Calculated properties

* cubic La$_6$Pd$_{12}$PtZn$_4$ in Im$\bar{3}$m, widely separated impurity pair: r²SCAN minimum distance between the two platinum atoms 8.409 Å
* monoclinic As$_9$Ga$_3$La$_6$Pt$_2$Rh$_{10}$ in P2, widely separated impurity pair: r²SCAN minimum distance between the two platinum atoms 6.082 Å